At the DFT-PBEsol level, CoLi$_{2}$Se$_{2}$ in P$\bar{4}$m2, #115 (remark: not the ground state) shows a volumetric mass density of 4.052 g/cm^3, a mean nearest-neighbour distance of 2.447 Å, a length of lattice vector a of 3.958 Å, a cell length c of 6.037 Å and an average distance from the Co site to its 4 nearest neighbors of 2.418 Å.

According to DFT-PBEsol, MgAgHBr$_{2}$ in Pmmm, #47 has a volumetric mass density of 4.991 g/cm^3, a mean nearest-neighbour distance of 2.427 Å, a length of lattice vector a of 3.610 Å, a cell parameter along the b axis of 3.621 Å, a cell length c of 7.457 Å and an average distance from the Ag site to its 8 nearest neighbors of 3.061 Å.